Computed values

DFT-r2SCAN predicts that AlC4Nb8 [C2/m] has a bulk modulus of 207 GPa.
a model fitted to full electron-phonon transport (PBEsol, on bands fitted to HSE06's, with spin-orbit coupling) gives CdP4Si2Zn [I-4] an optimized power factor S²σ for electron doping (directional mean, model calibrated on full matrix elements) of 17 μW/(cm K²).